Formula & Symmetry & measured & Method & Remark & Result \\
\hline
MgZrRhAl intermetallic & F4̄3m & - & DFT-PBEsol & - & Poisson's ratio (Hill) 0.310; v_L (polycrystal) 5.814 km/s; isotropic aggregate V_S 3.049 km/s; Θ_D (elastic) 400.0 K \\
Y2Sc6C & Fm-3m & - & DFT-PBEsol & - & Poisson's ratio (Hill) 0.319; v_L (polycrystal) 4.612 km/s; isotropic aggregate V_S 2.377 km/s; Θ_D (elastic) 278.2 K \\
Sc₄P₃Se & Pm3̄m & - & DFT (r2SCAN) & - & Poisson's ratio (Hill) 0.219; v_L (polycrystal) 7.154 km/s; isotropic aggregate V_S 4.290 km/s; Θ_D (elastic) 528.1 K \\
Sc7In & Fm-3m & - & DFT (r2SCAN) & - & Poisson's ratio (Hill) 0.262; v_L (polycrystal) 5.282 km/s; isotropic aggregate V_S 2.998 km/s; Θ_D (elastic) 342.7 K \\
HfZrCu4 & F-43m & - & DFT-PBEsol & - & Poisson's ratio (Hill) 0.362; v_L (polycrystal) 4.528 km/s; isotropic aggregate V_S 2.106 km/s; Θ_D (elastic) 290.2 K \\
Ba2AuSb & Fm-3m & - & DFT (r2SCAN) & - & Poisson's ratio (Hill) 0.276; v_L (polycrystal) 2.903 km/s; isotropic aggregate V_S 1.615 km/s; Θ_D (elastic) 163.2 K \\
TiNbMg intermetallic & Imm2 & - & DFT-PBEsol & - & Poisson's ratio (Hill) 0.282; v_L (polycrystal) 5.760 km/s; isotropic aggregate V_S 3.174 km/s; Θ_D (elastic) 401.8 K \\
ZrRuCuZn intermetallic & Pmmm & - & DFT-PBEsol & - & Poisson's ratio (Hill) 0.365; v_L (polycrystal) 5.041 km/s; isotropic aggregate V_S 2.325 km/s; Θ_D (elastic) 318.0 K \\
K₂SiCl₆ & Fm3̄m & - & DFT-PBEsol & - & Poisson's ratio (Hill) 0.267; v_L (polycrystal) 3.374 km/s; isotropic aggregate V_S 1.902 km/s; Θ_D (elastic) 216.7 K \\
TiIr₄Pt intermetallic & F4̄3m & - & DFT-PBEsol & - & Poisson's ratio (Hill) 0.336; v_L (polycrystal) 4.851 km/s; isotropic aggregate V_S 2.411 km/s; Θ_D (elastic) 323.5 K \\
scandium niobate & F4̄3m & - & vdW-DF3-opt1 & - & Poisson's ratio (Hill) 0.429; v_L (polycrystal) 6.847 km/s; isotropic aggregate V_S 2.420 km/s; Θ_D (elastic) 268.6 K \\
TiTaAl₂ intermetallic & Cmmm & - & DFT-PBEsol & - & Poisson's ratio (Hill) 0.286; v_L (polycrystal) 5.726 km/s; isotropic aggregate V_S 3.134 km/s; Θ_D (elastic) 412.5 K \\
titanium tantalum carbide Ti₃TaC & Pm3̄m & - & DFT-PBEsol & - & Poisson's ratio (Hill) 0.301; v_L (polycrystal) 6.142 km/s; isotropic aggregate V_S 3.277 km/s; Θ_D (elastic) 445.8 K \\
VMoIrCu intermetallic & Pmmm & - & DFT-PBEsol & - & Poisson's ratio (Hill) 0.313; v_L (polycrystal) 5.750 km/s; isotropic aggregate V_S 2.998 km/s; Θ_D (elastic) 421.2 K \\
alpha-quartz silica & P3₂21 & Poisson's ratio = 0.08 (quartz) & DFT (r2SCAN) & doubtful: two programs disagree under PBEsol & Poisson's ratio (Hill) 0.081 \\
NaSrSb & F-43m & - & DFT-PBEsol & - & Poisson's ratio (Hill) 0.275; v_L (polycrystal) 3.536 km/s; isotropic aggregate V_S 1.970 km/s; Θ_D (elastic) 197.5 K \\